Formula & Space group & Method & Result \\
\hline
Ba8 Pd1 Pt4 & Cm & DFT-r2SCAN & nearest neighbours (Ba–Pt) 3.06 Å; nearest neighbours (Ba–Pd) 3.15 Å \\
Ca1 Ni1 O3 & P63/mmc & r2SCAN+U & nearest neighbours (Ni–O) 1.85 Å; nearest neighbours (Ca–O) 2.58 Å \\
Ba1 Pb4 S5 & Immm & r2SCAN+rVV10 & nearest neighbours (Pb–S) 2.95 Å; nearest neighbours (Ba–S) 3.02 Å \\
F3 K1 Rb1 & Imma & DFT-r2SCAN & nearest neighbours (F–F) 1.96 Å; nearest neighbours (K–F) 2.55 Å; nearest neighbours (Rb–F) 2.70 Å \\
Ba3MnN4 & Pbca & DFT-r2SCAN & nearest neighbours (Mn–N) 1.71 Å; nearest neighbours (Ba–N) 2.63 Å \\
La12ScMg3 & P4/mmm & DFT-r2SCAN & nearest neighbours (La–La) 3.63 Å; nearest neighbours (La–Mg) 3.64 Å; nearest neighbours (La–Sc) 3.65 Å \\
ZrTiRh2 & Cmcm & DFT-r2SCAN & nearest neighbours (Ti–Rh) 2.57 Å; nearest neighbours (Zr–Rh) 2.75 Å \\
Mo1 S10 Ta4 & Cm & r2SCAN+rVV10 & nearest neighbours (Mo–S) 2.42 Å; nearest neighbours (Ta–S) 2.42 Å \\
Al2 Pd8 Ti1 & C2/m & DFT-r2SCAN & nearest neighbours (Pd–Al) 2.49 Å; nearest neighbours (Ti–Pd) 2.58 Å \\
Cr1 Cs1 N2 & Fd-3m & DFT-r2SCAN & nearest neighbours (Cr–N) 1.77 Å; nearest neighbours (Cs–N) 3.40 Å \\
RhBi3 & Pnma & r2SCAN+rVV10 & nearest neighbours (Rh–Bi) 2.76 Å \\
C1 F2 O3 Pb2 & Pbcn & DFT-r2SCAN & nearest neighbours (C–O) 1.29 Å; nearest neighbours (Pb–F) 2.45 Å \\
B4 Mo3 Sc1 & Amm2 & DFT-r2SCAN & nearest neighbours (B–B) 1.84 Å; nearest neighbours (Mo–B) 2.32 Å; nearest neighbours (Sc–B) 2.39 Å \\
Co1 Ge1 La3 & P21/m & DFT-r2SCAN & nearest neighbours (La–Co) 2.35 Å; nearest neighbours (Co–Ge) 2.56 Å \\
Al1 Ni1 Rh1 Y2 & Imm2 & DFT-r2SCAN & nearest neighbours (Ni–Al) 2.49 Å; nearest neighbours (Rh–Al) 2.58 Å; nearest neighbours (Y–Ni) 2.87 Å \\
Cu3V2F12·12H2O & P-1 & r2SCAN+U & nearest neighbours (O–H) 0.97 Å; nearest neighbours (H–F) 1.56 Å; nearest neighbours (V–F) 1.89 Å; nearest neighbours (Cu–O) 1.94 Å \\